Q: What does LDA give for trigonal ordered Hf0.75Zr0.25S2 [P-3m1]?
A: The lowest optical phonon at the zone centre (negative if imaginary) is 59.93 cm⁻¹.